surface reaction Al(CH3)(ads) + H(ads) → Al(ads) + CH4(ads) on Mo(110) / harmonic transition-state theory on RPBE//rev-vdW-DF2 (remark: only an estimate, as no saddle converged) / log10 of the forward rate constant in s⁻¹ at 200 °C, per site at unit coverages: -7.3 / log10 of the forward rate constant in s⁻¹ at 300 °C, per site at unit coverages: -4.1 / log10 of the forward rate constant in s⁻¹ at 400 °C, per site at unit coverages: -1.9 / common logarithm of the rate constant of the back reaction in s⁻¹ per site, at 300 °C and unit coverages: 0.7
HCN dissociation to CH + N on Ru(0001) with 9.8 preadsorbed CH per nm², A = 1.02 nm² / harmonic transition-state theory on optB88-vdW//rev-vdW-DF2 (remark: the same calculation in rev-vdW-DF2 missed its lab check on clean surfaces' barriers) / log10(k1/s⁻¹), forward step, T = 200 °C: 3.9 / log10(k1/s⁻¹), forward step, T = 300 °C: 5.5 / log10(k1/s⁻¹), forward step, T = 400 °C: 6.6 / common logarithm of the rate constant of the back reaction in s⁻¹ per site, at 300 °C and unit coverages: 0.3
the reaction COH* → OH* + C* on Rh(111) / harmonic transition-state theory on rev-vdW-DF2 (remark: this method missed its lab check on barriers) / log10(k1/s⁻¹), forward step, T = 200 °C: -5.3 / log10(k1/s⁻¹), forward step, T = 300 °C: -2.2 / log10(k1/s⁻¹), forward step, T = 400 °C: 0.0 / common logarithm of the rate constant of the back reaction in s⁻¹ per site, at 300 °C and unit coverages: 2.8